First-principles data

KHf₂BTe₂ (P3̄m1, No. 164) was studied in DFT-r2SCAN, where its V/N equals 23.6 Å³/atom.
niobium dioxide bromide (NbO₂Br) (Pnma, No. 62) was studied in r2SCAN+D4, where its formation energy equals -2.36 eV atom⁻¹.
Within DFT-r2SCAN, the (130) surface of ZrW2B3 (Cmcm) is found to have a work function φ of 4.24 eV.
Within r2SCAN+U+rVV10, CuP2O6 (C2/c) is found to have a theoretical density of 3.51 g/cm^3 and a ΔE vs. competing phases of -26 meV atom⁻¹.
ordered Mg₀.₅Cd₀.₅As₂ (F222, No. 22) was studied in DFT-r2SCAN, where its V/N equals 24.8 Å³/atom.
calcium magnesium silicide (CaMgSi) (P4/nmm, No. 129) was studied in DFT-r2SCAN, where its theoretical density equals 2.20 g/cm^3, its ΔE vs. competing phases equals 25 meV atom⁻¹ and its atomisation energy per atom equals 3.30 eV atom⁻¹.
Be₂V₂O₇ (C2/c, No. 15) was studied in r2SCAN+rVV10, where its theoretical direct band gap equals 2.35 eV.
Zr₆Hg₆C₅ (0001) (P3̄m1, No. 164) was studied in DFT-r2SCAN, where its surface energy per unit area equals 0.28 J/m2.
ScSbSe₃ (110) (C2/c, No. 15) (slab: large) was studied in the study of adsorption in HSE06+D4 (starting from r2SCAN+rVV10's structures), where its CO adsorption energy (HSE06+D4) equals -0.67 eV.
The (110) surface of Dy2Ti2O7 (Fd-3m) was studied in DFT-r2SCAN, where its surface energy per unit area equals 1.32 J/m2.
ordered CuGa₀.₇₅Al₀.₂₅Te₂ (P4̄, No. 81) was studied in a fit to the RPA's screening (on r2SCAN's bands), where its screening wave vector equals 1.18 Å⁻¹.
Within r2SCAN+rVV10, InSbO₂F₄ (P2/c, No. 13) is found to have a theoretical density of 5.56 g/cm^3, a ΔE vs. competing phases of 21 meV atom⁻¹ and an atomisation energy per atom of 4.13 eV atom⁻¹.
Within DFT-HSE06, CuZn₂AlSi₂O₈ (R3, No. 146) is found to have a V/N of 12.3 Å³/atom.
Within DFT-r2SCAN, orthorhombic PtSi (Pnma) is found to have an incompressibility of 189 GPa.
Within DFT-r2SCAN, Sc₆Ge₂CSe₃ (C2/m, No. 12) is found to have a formation energy of -1.36 eV atom⁻¹.
Within r2SCAN+DMFT at 600 K with a fixed double counting, ordered Ni₄Ga₀.₅Al₀.₅ (R3̄m, No. 166) (double counting: fixed, kelvin: 600) is found to have a DMFT magnetic-ion character of the band-edge states (lesser of the two edge values, 0 if there is no gap or a broad band defines it) of 0.00 %.
Y₂In₁₂Sn₁₀PTe₂₃ (103) (Imm2, No. 44) was studied in r2SCAN+rVV10, where its surface energy per unit area equals 0.38 J/m2.
Within DFT-r2SCAN, BeSc₂CO₂ (0001) (P6₃mc, No. 186) (remark: may be polar) is found to have a surface energy per unit area of 1.25 J/m2.
LiCu₅Mg₃Zn₄Al₄Se₁₆ (11̄1) (P1, No. 1) was studied in DFT-r2SCAN, where its surface energy per unit area equals 0.46 J/m2.
Y9Hf2N13 (P4/mmm) was studied in DFT-r2SCAN, where its shear elastic modulus equals 82 GPa and its modulus of elasticity equals 211 GPa.
Within DFT-r2SCAN, SrLa2Al3O9 (P-3m1) is found to have a V/N of 10.9 Å³/atom.
Within DFT-HSE06, SrBi₂O₄ (P2₁/m, No. 11) is found to have a theoretical direct band gap of 2.35 eV.
Within DFT-r2SCAN, CsC₆ (P6₃/mmc, No. 194) is found to have an incompressibility of 115 GPa.
YNbN₂ (P6₃/mmc, No. 194) was studied in HSEsol, where its theoretical band gap equals 0.15 eV.
Within DFT-PBEsol, MgTi₂N₃ (P3̄m1, No. 164) is found to have a V/N of 9.5 Å³/atom.
Within DFT-r2SCAN, TiV₂Tc₂Co (P4₂/mmc, No. 131) is found to have an incompressibility of 224 GPa.
Nb₂ReRuAu₂ (P4mm, No. 99) was studied in DFT-r2SCAN, where its V/N equals 16.6 Å³/atom.
Sr₂PdO₃ (Pmm2, No. 25) was studied in r2SCAN+rVV10, where its magnetization M equals 0.00 μB/atom.
K(HNO₃)₂(NO₃) (P1, No. 1) (non-spin-polarized) was studied in r2SCAN+rVV10, where its theoretical band gap equals 3.45 eV.
Within DFT-r2SCAN, Mn₄GaSe₈ (F4̄3m, No. 216) is found to have a magnetization M of 1.15 μB/atom.
Os₂Be₂AlSiH (P1, No. 1) was studied in DFT-r2SCAN, where its formation energy equals -0.32 eV atom⁻¹.
Within DFT-r2SCAN, SrZr(PO4)2 (P-1) is found to have a theoretical density of 3.91 g/cm^3, a ΔE vs. competing phases of 5 meV atom⁻¹ and an atomisation energy per atom of 6.14 eV atom⁻¹.